Calculated properties

| formula | space group | system | experiment | functional | remark | m_e* [m_0] |
|---|---|---|---|---|---|---|
| C10H6Tl2F4N4 | C2/m, No. 12 | at 1 GPa | - | HSE06+D3(BJ) | - | 1.71 |
| SnSiO4 | P312, No. 149 | -3% biaxial strain in the (0001) plane | - | r2SCAN | - | 0.59 |
| chalcopyrite CuGaS2 | - | +0.75% uniaxial strain along [100] | unstrained CuGaS2 (I-42d): electron mass = 0.13 m_e (phase-shift-difference) | LDA | - | 0.15 |
| SbAl7P2As6 | Pm | - | - | HLE17 | - | 0.39 |
| C6H4BClF3AsO2 | C2/c, No. 15 | - | - | HSE06+D3 | - | 6.89 |
| Cs2CaZn2S4 | C2/m | +1% uniaxial strain along [010] | - | r2SCAN+D3(BJ)-ATM | doubtful | 0.50 |
| Sr2CaB2Se6 | C2/m, No. 12 | - | - | r2SCAN | - | 0.89 |
| CdHgS2 | Pna2_1, No. 33 | -1.5% biaxial strain in the (001) plane | - | HSE06 | - | 0.12 |